DFT results

HfTaNbAu in No. 139 by WC (remark: doubtful: it includes the strain energy of another functional's geometry) -> E$_{mix}$ (ref. Ta$_2$NbAu and Hf$_2$NbAu, both P4/mmm) -6.810 meV atom⁻¹